* Dy2InGe2 (P4/mbm, No. 127), (210) facet: r²SCAN work function 3.96 eV
* Ti2ZnAl (P4/mmm), (110) surface: GGA-PBEsol work function 4.03 eV
* FeCoGe4 (Cmmm, No. 65), (201) facet: r²SCAN work function 4.56 eV
* NbPtTe5 (Cmcm, No. 63), (010) facet: r2SCAN+rVV10 work function 4.88 eV
* Sc2Zr3Ge4 (P2_1/c, No. 14), (11-3) facet: GGA-PBEsol work function 3.70 eV
* CaAl4 (I4/mmm), (101) surface: r2SCAN+rVV10 work function 3.30 eV
* YMg2Au3 (P-3m1, No. 164), (10-14) facet: r²SCAN work function 3.67 eV
* Li2TaO3 (Immm, No. 71), (103) facet: r2SCAN+rVV10 work function 2.37 eV
* Tb3AlC (Pm-3m, No. 221), (310) facet: r2SCAN+rVV10 work function 3.09 eV
* Tb2Ni2In (Cmmm), (111) surface, no spin: r²SCAN work function 3.57 eV
* TaSe5 (Cmcm), (021) surface: r2SCAN+D4 work function 4.67 eV
* K3Au5In (Imma, No. 74), (001) facet: r²SCAN work function 3.25 eV
* Hf5Si4 (P4_12_12, No. 92), (100) facet: r²SCAN work function 4.13 eV
* Hf2SnN MAX phase (P6_3/mmc, No. 194), (10-13) facet: GGA-PBEsol work function 3.99 eV
* NaSr5Tl6 (Immm), (001) surface: r²SCAN work function 2.95 eV
* Sc2InSe (P6_3/mmc, No. 194), (10-10) facet: r2SCAN+rVV10 work function 3.35 eV
* Pd5Zn2As (Pbam), (201) surface: r²SCAN work function 4.85 eV
* Pd2HfGa (P6_3/mmc, No. 194), (21-30) facet: r²SCAN work function 4.22 eV
* MnAl2Ge (Cmcm), (110) surface: r²SCAN work function 4.60 eV
* NiAs-type PtSn (P63/mmc), (20-21) surface: RPBE work function 4.33 eV
* B19 MoRh (Pmma), (001) surface: r²SCAN work function 4.81 eV
* CaCu9Si2 (I4_1/amd, No. 141), (210) facet: r²SCAN work function 4.30 eV
* Hf2Te3 (R-3, No. 148), (10-11) facet: r2SCAN+rVV10 work function 4.14 eV
* Rh2Sn3 (P6_3/mmc, No. 194), (0001) facet: r²SCAN work function 4.18 eV
* Nb2IrAl3 (P6_3/mmc, No. 194), (11-20) facet: r²SCAN work function 3.99 eV
* ZrZn3 (Pm-3m), (211) surface: r²SCAN work function 3.69 eV
* CeRuRh (Imma, No. 74), (010) facet: r²SCAN work function 3.15 eV
* Sc5Si4 (Pnma, No. 62), (100) facet: GGA-PBEsol work function 3.61 eV
* Ta2W4Mo (R-3m, No. 166), (21-37) facet: r²SCAN work function 4.12 eV
* MgHf3N4 (C2/m, No. 12), (101) facet: r²SCAN work function 1.82 eV
* LaCu (Cmcm, No. 63), (010) facet: r²SCAN work function 2.58 eV
* CoGa4Al (I4/mcm, No. 140), (211) facet, spin polarisation off: r²SCAN work function 4.32 eV